DFT results

YInAl2N4 in I-4, neutral Al vacancy (site 1 of 2), 40-atom cell, from the pure elements by PBEsol -> energy of formation 9.2 eV
NaScAsPO7 in P1, triclinic by r²SCAN -> enthalpy of formation -2.5 eV per atom